First-principles data

Q: What does optB86b-vdW give for orthorhombic lithium zinc nitride (Li4ZnN2) (space group No. 71)?
A: The computed band gap Eg is 0.70 eV.

Task: estimate the GW (G0W0 from r2SCAN) result for rhombohedral magnesium hydride (MgH2) (space group No. 146).
Answer: computed band gap Eg 6.58 eV

Task: estimate the HSE06 hybrid DFT result for Ba2AuPF2 (space group P63/mmc).
Answer: computed band gap Eg 0.45 eV

Task: estimate the HSE06 hybrid DFT result for rhombohedral zinc beryllium telluride (ZnBeTe2) (space group No. 160).
Answer: computed band gap Eg 2.59 eV